Nb16CrAl7C8 [P-6m2], double counting: fixed, bands: r2scan, kelvin: 600 | r2SCAN+DMFT at 600 K with a fixed double counting, paramagnetic | paramagnet's gap by DMFT 0.0 eV | paramagnet's largest lasting local moment along one axis by DMFT 2.62 μB | largest instantaneous local moment along one axis by DMFT 3.19 μB
Ga5C4 [P21/c, monoclinic] | DFT (r2SCAN) | formation energy 0.05 eV/atom
Ti2Al2C3O [P-3m1] | DFT (r2SCAN) | bulk modulus 211 GPa
Zn3Ti2N4 [P21/c] | DFT (r2SCAN) | magnetic moment 0.00 μB/atom
Fe14O19(OH)4·2H2O [C2] | r2SCAN+U+rVV10 | formation energy -1.51 eV/atom
Yb2MoN4 [Fd-3m, cubic] | DFT (r2SCAN) | magnetic moment 0.00 μB/atom
La2NiFeO6 [P21/c, monoclinic] | r2SCAN+U | formation energy -2.65 eV/atom
HfCo2Bi [Fm-3m, cubic], compare: mixture | DFT (LDA) | volume in LDA 14.94 Å³ per atom | formation energy in LDA -0.050 eV per atom | largest moment on an atom in LDA 0.00 μB
BeGa2Te2 [I41/amd, tetragonal] | DFT (r2SCAN) | formation energy -0.32 eV/atom
V4MnFe2 [C2/m, monoclinic], double counting: fixed, bands: r2scan, kelvin: 600 | r2SCAN+DMFT at 600 K with a fixed double counting | magnetic ions' share of the states at the poorer edge of the gap by DMFT, taken as 0 if there is no gap or a wide band sets it 0.00 %
Co3MnTa4Te8 [P3m1, trigonal] | r2SCAN+rVV10 | density 8.48 g/cm³ | energy above competing phases 77 meV/atom | cohesive energy 4.83 eV/atom | states at Fermi level 0.21 per eV per atom
Ga3VO7 [R3m, rhombohedral] | DFT (r2SCAN) | density 4.73 g/cm³ | energy above competing phases 22 meV/atom | cohesive energy 5.21 eV/atom